DFT results

| crystal | symmetry | theory | remark | result |
|---|---|---|---|---|
| orthorhombic Al3IrRh2Ru3Ti3 | Imm2, #44 | GGA-PBEsol | - | bulk elastic modulus 233 GPa |
| cubic Au-In-Sn compound Au4In7Sn | P-43m, #215 | HSE | - | formation energy -0.25 eV atom⁻¹ |
| orthorhombic Ca-Ir-Pd compound CaIrPd | Imma, #74 | vdW-DF-cx | doubtful: it includes the strain energy of another functional's geometry | formation energy -0.54 eV atom⁻¹ |
| tetragonal Zr-V-Mo compound ZrV4Mo3 | P4/mmm, #123 | GGA-PBEsol | - | volume 14.7 Å3/atom |
| orthorhombic AsCa2MgSb | Cmc2_1, #36 | HSE | - | computed direct band gap 1.799 eV |
| Mg4Zn2Te3S3 | P1 | HSE | - | computed direct band gap 2.742 eV |
| tetragonal Ca-Cu-Sn compound Ca3CuSn2 | P4/mmm, #123 | HSE | without LO-TO splitting | maximum zone-center phonon frequency (no LO-TO splitting) 182 cm⁻¹ |
| tetragonal barium lanthanum telluride BaLaTe2 | P4/mmm, #123 | HSE | - | density of states N(E) averaged over approximately EF ± 0.2 eV 0.338 states/eV per atom; mean Fermi speed 7.569 10⁵ m/s |